Computed values

## a-InGaZnO4 at a low density of 5.24 g/cm³, H atom (neighbours Ga at 1.64 Å (which has 3 O), Ga at 1.85 Å (3 O); nearest O at 2.71 and 2.76 Å) at an O vacancy holding two H (charge 0; as two H on metals; the missing O was bonded to 2 Ga and 1 Zn; nearest metals Ga at 1.7 Å, Ga at 1.9 Å, Zn at 3.4 Å, In at 3.9 Å and Ga at 4.1 Å)
LAK on r²SCAN geometries results
remark: such values missed their lab check, which had only other elements; a learned potential made the glass
²H quadrupole coupling C_Q (eQV_zz/h): 0.088 MHz
asymmetry ηQ of the quadrupole coupling tensor: 0.10